Within a calculation of effective masses (r²SCAN on HSE06's structure, without spin-orbit coupling), CdHgSi$_{2}$As$_{4}$ [I-4] is found to have a smallest principal effective mass of holes of 0.15 m_0, a maximum eigenvalue of the hole effective-mass tensor of 0.43 m_0, a splitting between the top two valence bands at the VBM of 0.27 eV, a minimum interband spacing to the next-higher band over near-edge electron states of 0.80 eV, a smallest separation ΔE$_{min}$ to the next band for near-edge hole states of 0.18 eV and an energy separation between the CBM and the opposite-spin conduction band edge of 0.00 eV.
Within a calculation of effective masses (r²SCAN on HSE06's structure, without spin-orbit coupling), CuGa3As2Se2 [P-4m2] is found to have a smallest principal effective mass of holes of 0.54 m_0, a maximum eigenvalue of the hole effective-mass tensor of 0.95 m_0, a splitting between the top two valence bands at the VBM of 0.00 eV, a minimum interband spacing to the next-higher band over near-edge electron states of 1.06 eV, a smallest separation ΔE$_{min}$ to the next band for near-edge hole states of 0.00 eV and a direction-averaged effective mass of electrons or holes, whichever is heavier (r2SCAN) of 0.63 m_0.